compound & space group & method & elastic modulus c11 [GPa] & elastic modulus c12 [GPa] & elastic modulus c13 [GPa] & elastic modulus c33 [GPa] & elastic modulus c44 [GPa] & elastic modulus c66 [GPa] \\
\hline
NiTi2 & I4/mmm & r2SCAN meta-GGA & 254 & 92.5 & 122 & 191 & 78.4 & 60.2 \\